At the r2SCAN level, O bound to the B vacancy in hexagonal HfB2 (space group No. 191) (O at a site neighboring 1 B) shows an O LVM energy (lowest of 3 modes, fixed host) of 39 meV, an intermediate ħω of the three localized O modes in a rigid host lattice of 52 meV and an energy of the highest of the three local vibrational modes of O in a frozen host lattice of 95 meV.